DFT results

- BaCaVO4 (space group I4mm, #107), (100) biaxial strain, ε = +1.5%: PBEsol spin polarization ratio near the Fermi energy 84.28 %, maximum local spin moment 0.735 μB, E_strained − E_unstrained 3.343 meV/atom, ⟨σ∥⟩ (tension positive) 2.782 GPa